DFT results

formula; symmetry; theory; electronic density of states near the Fermi level (within about 0.2 eV) [states/eV per atom]
BaCu4Sb2; R-3m, no. 166; r2SCAN; 0.306
AuAgSn4; I-4m2, no. 119; PBEsol; 0.468